| compound | symmetry | system | theory | remark | E$_b$(solute–vacancy), with E$_b$ > 0 for attraction [eV] |
|---|---|---|---|---|---|
| tantalum aluminum carbide (Ta$_2$AlC) | P6$_3$/mmc | Au diffusing by the vacancy mechanism, substitutional on the Al site, paired with V_Al | optB86b-vdW on r2SCAN geometries | not checked against measurements | -0.10 |